Task: estimate the r²SCAN ΔSCF on r²SCAN+rVV10 geometries result for a surface Ru atom (bonded to 6 Al and 4 Ru, and to O of the adsorbate; 0.1 Å above the adsorbate-free surface's top heavy atom) beside intact adsorbed N2O on pristine RuAl(110) (adsorbate coverage of 1.00 per nm²) (remark: its lab check passed, but had no case like this; its calibration, in a metal, may not carry over; at best metastable, as a reacted form is lower).
Answer: Ru 3d5/2 core-level binding energy relative to E$_{F}$ (calibrated against one experimental peak) 279.05 eV

Q: What does ωB97M-V//ωB97X-D3(BJ) give for the reaction CoF(CO)$_{2}$(g) + e⁻ → CoF(CO)⁻(g) + CO(g) (remark: not checked against measurements; spin-contaminated)?
A: The thermochemical threshold at 0 K is -0.67 eV.

Q: What does optB88-vdW//r²SCAN+rVV10 give for the reaction [CHO2]* + Ru(tmm)(CO)3 → [CHO2]Ru(tmm)(CO)2* + CO (Ru(tmm)(CO)3 = tricarbonyl(trimethylenemethane)ruthenium) at a full inhibitor layer of HCOOH (bound by HCOOH + OH* → CHO2* + H2O; 1.4 per nm²), less one molecule per cell, on methylated a-SiO$_{2}$ slab modeling SiOCH, bearing 2.8 Si-CH$_{3}$ groups and 1.4 OH groups per nm² (simulation cell cross-section 1.45 nm²) (remark: not checked against measurements; from a constrained structure, not a true saddle; one patch of a glass that a learned potential made; the slab may have a lower form)?
A: The E$_{TS}$ − E(separated reactants) is 1.16 eV and the activation barrier from the adsorbed state is 1.84 eV.

Task: estimate the RPBE-D3//r²SCAN+rVV10 result for atomic F adsorbed on GaN(0001), with three F for every four top Ga atoms (coverage 0.95 per nm²) (remark: not checked against measurements; a self-trapped state could be lower; the gap nearly closes, so it's sensitive to the cell and method; the slab has an unscreened polarization field; a bond of the surface opens).
Answer: electronic adsorption energy ΔE$_{ads}$, exothermic negative -2.52 eV and energy of adsorption from half an isolated F$_{2}$ molecule -1.54 eV

Q: What does scalar-relativistic MP2 give for an isolated neutral Zr–Te atom pair (lowest-energy state found, with respect to the isolated atoms) (remark: not checked against measurements)?
A: The interatomic potential at 0.4 Å is 5643.7 eV, the interatomic potential at 0.45 Å is 4036.0 eV, the interatomic potential at 0.5 Å is 2997.3 eV, the interatomic potential at 0.6 Å is 1734.5 eV, the interatomic potential at 0.7 Å is 1021.0 eV and the interatomic potential at 0.8 Å is 610.7 eV.

Task: estimate the r²SCAN+rVV10 result for one Ru atom on substrate-free monolayer 1H-MoSe$_{2}$ with a Mo-centred vacancy including three of its first-shell Se atoms (cut from the top face) (remark: not checked against measurements; assumes that the spin changes freely; leaving the opening costs more).
Answer: E$_{b}$(top→bottom) through the sheet, referenced to the landing site 0.85 eV, through-sheet diffusion barrier from below, starting at the landing site 0.97 eV and barrier to cross the sheet from its most stable binding site 1.03 eV

Q: What does ωB97M(2)//PBE0-D3(BJ) give for the gas-phase reaction Ti(SiH3)Cl3 → TiCl3 + SiH3 (remark: not checked against measurements)?
A: The ΔH$_{diss}$(298 K) of the bond is 171.8 kJ/mol.

Task: estimate the r²SCAN-D4/SMD//B3LYP-D4 with no outer waters and a literature proton hydration energy result for the dissociation of aqueous [Cd(OH)$_{2}$(H$_{2}$O)$_{3}$] into [Cd(OH)$_{3}$(H$_{2}$O)]⁻, H⁺ and H$_{2}$O (remark: the same calculation in ωB97M-V/SMD missed its lab check; the method's mean absolute error on like measurements is 4.0 log units).
Answer: acid dissociation constant (pKa) at 25 °C 14.8

Task: estimate the hybrid DFT (HSE06) result for a B interstitial defect (B$_{\mathrm{i}}$) in B-Ta$_{2}$O$_{5}$ [C2/c] (using elemental reference phases for the atomic chemical potentials) (remark: a lower state may be missing; not checked against measurements).
Answer: formation energy ΔE$_{f}$ with the Fermi level at the center of the bandgap -3.51 eV, lowest-formation-energy charge state at midgap 3 e, formation energy (charge +3, Fermi level at VBM) -10.65 eV and formation energy (charge +2, Fermi level at VBM) -6.49 eV

Task: estimate the optB88-vdW//rev-vdW-DF2 result for Ni(iPr-amd) adsorbed on Si-terminated NiSi2(111) (iPr-amd: N,N'-diisopropylacetamidinate) (remark: the same calculation in rev-vdW-DF2 missed its lab check).
Answer: formation energy ΔE$_{f}$ with respect to solid nickel and gaseous CH$_{4}$, NH$_{3}$ and H$_{2}$ 4.43 eV

Task: estimate the DFT (r2SCAN) result for an In atom (bonded to 5 O; 2.56 Å from the defect) at an O vacancy (charge +2; the missing O was bonded to 3 In; nearest metals In at 2.2 Å, In at 2.3 Å, In at 2.6 Å, Ga at 3.3 Å and Zn at 3.7 Å) in low-density a-InGaZnO$_{4}$ (ρ = 4.75 g/cm³) (remark: such values missed their lab check, which had only other elements; a learned potential made the glass; includes a lasting rearrangement of the glass).
Answer: QCC C_Q for In-115 356 MHz and quadrupolar asymmetry parameter η$_{Q}$ 0.41

Task: estimate the r²SCAN+rVV10 result for the etch step (*Si)Si(OH)3 + HF(g) → *SiH + SiF(OH)3(g) (HF breaking the last Si-Si back bond) on (111)-oriented silicon in which every top surface atom carries one H atom (supercell cross-section 1.15 nm²) (remark: its k-points omit Γ, so the gap may be too wide).
Answer: vacuum-aligned HOMO level of the starting slab -5.01 eV, E$_{LUMO}$ (slab, before reaction, vs. vacuum) -3.58 eV and vacuum-referenced energy of the slab's highest occupied state after reaction and desorption of any volatile product -5.05 eV

Q: What does B2GP-PLYP-D3(BJ)//ωB97X-D3(BJ) give for gaseous Mo(NH2)2 (name: diamidomolybdenum) (remark: not checked against measurements; spin-contaminated)?
A: The vertical first electron affinity is 0.32 eV, the adiabatic electron affinity E$_{ea}$ is 0.42 eV and the VDE (anion) is 0.40 eV.

Q: What does r²SCAN ΔSCF on r²SCAN+rVV10 geometries give for a surface Si atom (bonded to 3 Co and 2 Si, and to N of the adsorbate; 0.1 Å above the adsorbate-free surface's top heavy atom; one of 3 alike) beside intact adsorbed Hf(NMe2)4 on clean Si-Co-Si trilayer-terminated CoSi$_{2}$(111) (adsorbate coverage of 0.91 per nm²) (remark: its lab check passed, but had no case like this)?
A: The Si 2p3/2 core-level binding energy relative to E$_{F}$ (calibrated against one experimental peak) is 99.36 eV, the ΔBE(Si 2p3/2) vs. the substrate peak is -0.03 eV, the initial-state contribution to the Si 2p3/2 core-level shift relative to the substrate peak is -0.07 eV and the Si 2p3/2 core-level shift from the substrate line (final-state part only) is 0.04 eV.

Task: estimate the hybrid DFT (HSE06) result for V_O in a-In-Ga-Zn-O (In:Ga:Zn = 1:3:6) (3 sites averaged, 2 Ga and 1 Zn around the O site) (remark: a learned potential made the glass; not checked against measurements).
Answer: minimum activation energy for a single vacancy jump, charge state +2 0.75 eV

Task: estimate the DFT (r2SCAN) result for an O atom (bonded to 3 Ga; 3.37 Å from the defect) at an O vacancy (charge +2; the missing O was bonded to 3 Ga; nearest metals Ga at 2.4 Å, Ga at 2.5 Å, Ga at 2.6 Å, Ga at 3.5 Å and Ga at 3.5 Å) in am-Ga$_{2}$O$_{3}$ (remark: such values missed their lab check; a learned potential made the glass; includes a lasting rearrangement of the glass).
Answer: ¹⁷O QCC (C_Q) -6.05 MHz and quadrupolar asymmetry parameter η$_{Q}$ 0.62

Task: estimate the rev-vdW-DF2 with spin-orbit coupling result for a bilayer of H-WSTe (S-W-Te from the bottom) on MoSe2 in AbA BcB stacking (sites lettered from the bottom, anions in capitals, strained to a common lattice) (remark: not checked against measurements).
Answer: VBM at Γ relative to the vacuum level above -3.873 eV, proportion of the valence-band-edge state localised in layer 1 from the bottom 48 %, proportion of the valence-band-edge state localised in layer 2 from the bottom 52 %, conduction-band minimum (CBM) located 0.56 of the way from Γ to K, measured from the upper-surface vacuum level -3.346 eV, layer 1 character of the conduction-band minimum (bottom layer = 1) 7 % and layer 2 character of the conduction-band minimum (bottom layer = 1) 93 %

Q: What does ωB97M-V//ωB97X-D3(BJ) give for the gas-phase reaction NbO(NH$_{2}$)$_{3}$⁻ → Nb(NH$_{2}$)$_{3}$⁻ + O (remark: not checked against measurements; a ground state's spin is unsure)?
A: The D(0 K) is 7.80 eV.

Q: What does DFT (PBEsol) give for anatase TiO$_{2}$ with 1 Ti replaced by Hf in a supercell of 8 formula units (fully relaxed, P$\bar{4}$2m, axes of the ideal anatase cell, a ≤ b) (remark: the same calculation in r2SCAN+rVV10 missed its lab check)?
A: The soft-mode frequency along the a axis is 87 cm-1, the frequency of the soft mode polarized along b is 87 cm-1, the ω$_{soft}$ (E ∥ c) is 295 cm-1, the ratio of the soft-mode dielectric strength to the ionic permittivity along a is 0.36, the relative contribution of the soft mode to the lattice dielectric constant along b is 0.36 and the fraction of the c-axis ionic permittivity due to the soft mode is 0.42.

Q: What does HSE06 + Boltzmann transport with a constant mean free path give for TiOsP [P-62m] (r2SCAN structure) (remark: the same calculation in r2SCAN missed its lab check; so anisotropic that a polycrystal's value can lie far from the mean)?
A: The Hall carrier density at 295 K from the absolute value of the average Hall coefficient is 1.35 ×10²² cm⁻³ and the Hall mobility per nm of mean free path at 295 K is 2.44 cm² V⁻¹ s⁻¹.

Q: What does ωB97X-D3(BJ) give for gaseous IrMeF2⁺ (quartet, cation of: difluoro(methyl)iridium)?
A: The stockholder (Hirshfeld) charge on Ir is 0.94 e, the q$_{Hirshfeld}$(CH₃) is 0.26 e, the Hirshfeld partial charge on each fluorine atom is -0.10 e, the Hirshfeld spin on Ir is 2.37, the methyl Hirshfeld spin population is 0.04 and the Hirshfeld spin on each F is 0.30.

Task: estimate the hybrid DFT (HSE06) result for a-In-Ga-O (In:Ga = 1:5) containing an H_i defect (180-atom supercell, sample 3) (remark: a learned potential made the glass; not checked against measurements; the RPA puts such levels lower in energy).
Answer: (+1/-1) transition level below the conduction band minimum (most stable site for each charge state, hydride only for charge -1) -0.89 eV and depth of the thermodynamic transition level ε(+1/-1) below the CBM, using the most stable site for each charge -0.69 eV

Task: estimate the a mean-field microkinetic model on RPBE//rev-vdW-DF2 (worse than guessing on published processes) result for rhodium thermal ALD on the Rh(211) surface by alternating Rh(acac)(CO)$_{2}$ and SiH$_{4}$ pulses (doses: 10 Pa for 2 s then 100 Pa for 10 s, with 5 s purges, acac: acetylacetonate) (remark: this model missed its lab check; every site acts as a step edge in the model; the precursor already loosens a ligand as it lands; the model has no sink for the precursor's carbon, so any that stays limits growth; saturation is unsure, as dense layers rebuild the surface; no growth of Rh, with solid Si favoured; that may be false, as this functional puts deposition too far uphill).
Answer: net Rh growth per cycle at 400 °C 0.00 atoms/nm²

Task: estimate the DFT (r2SCAN) result for silver on a platinum site at a coherent twin boundary (CTB) on (111) in Pt [Fm$\bar{3}$m] (remark: not checked against measurements).
Answer: segregation energy at the site closest to the fault plane (negative = bound) -0.015 eV and minimum segregation energy among sites near the fault, negative if attractive -0.046 eV

Q: What does LAK on r²SCAN geometries give for a Zn atom (bonded to 6 O at 2.00 to 2.49 Å) in amorphous In-Ga-Zn-O (In:Ga:Zn = 2:1:2) (quenched, defect-free, sample ID 3) (remark: such values missed their lab check; a learned potential made the glass)?
A: The ⁶⁷Zn quadrupolar coupling constant C_Q is 14.3 MHz.

Task: estimate the HSE06 on r²SCAN+rVV10 geometries result for N substituting for O at a (011)-oriented head-to-tail 90° domain wall in ferroelectric orthorhombic Hf$_{0.5}$Zr$_{0.5}$O$_{2}$ (Pca21) (a twin that exchanges b and c, by the operation (a,c,b), cations ordered in planes that alternate along a, charge -1, defect at (0.25, 0.75, 0.75) of the non-polar parent's cell, 3-fold O site, one defect per 75 Å² of wall) (remark: not checked against measurements; the periodic cell distorts the wall's potential step; uncorrected for its images' field, which can attract the wall).
Answer: energy difference between the two domains (absolute value) 0.006 eV

Q: What does PBEsol at r²SCAN's lattice give for a complex of a B vacancy and a H interstitial defect (V$_{\mathrm{B}}$–H$_{\mathrm{i}}$) in BN [F$\bar{4}$3m] (charge 0, C3v symmetry, local vibrational mode: the only one, mainly a stretch of N-H)?
A: The vibrational frequency in the harmonic approximation is 3099 cm-1.

Task: estimate the DFT (r2SCAN) result for wurtzite Al$_{0.75}$Sc$_{0.25}$N with Hf on 4.17% of the cation sites and C on 4.17% of the anion sites (zero pressure, one Al$_{34}$Sc$_{12}$Hf$_{2}$C$_{2}$N$_{46}$ SQS).
Answer: static dielectric constant perpendicular to c at fixed strain 9.39 and ε$_{zz}$ (static, z ∥ c) at constant strain 13.64

Q: What does HSE06-D3(BJ) on r²SCAN+rVV10 geometries give for a bilayer of α-In2Se3 (fourfold side up) on α-In2Se3 (fourfold side down) in AbBcA CaBbC stacking (stacking sequence read from the bottom up, capital letters denote anions) (remark: not checked against measurements; sensitive to the layer spacing, which this method didn't relax)?
A: The energy relative to AbBcA BcAaB stacking is 16.91 meV per unit cell.

Q: What does ωB97M-V//r²SCAN+rVV10 give for the reaction Hf(CH3COO)3* + CH3COOH(g) → Hf(CH3COO)4* + H* (on O) at a top Hf atom (originally bonded to 6 O) on clean m-HfO$_{2}$($\bar{1}$11) (1.31 nm^2 surface supercell) (remark: not checked against measurements; a state may be metastable; crowded by its periodic images; the last uptake includes an O atom's return to its site)?
A: The energy change on ligand uptake is -0.46 eV.

Task: estimate the scalar-relativistic MP2 result for an isolated pair of neutral P atoms (lowest electronic state found, relative to the separate atoms) (remark: not checked against measurements).
Answer: interatomic potential at 0.125 Å 11337.8 eV, interatomic potential at 0.15 Å 8304.2 eV, interatomic potential at 0.2 Å 4821.0 eV, interatomic potential at 0.25 Å 3030.0 eV, interatomic potential at 0.3 Å 2042.3 eV and interatomic potential at 0.35 Å 1466.0 eV

Task: estimate the B2GP-PLYP-D3(BJ)//ωB97X-D3(BJ) result for gaseous MnI(CO)5 (name: pentacarbonyliodomanganese) (remark: not checked against measurements; the double hybrid and the other functionals disagree; spin-contaminated; probably a little low, as the bonds to iodine come out too short).
Answer: vertical first electron affinity -0.26 eV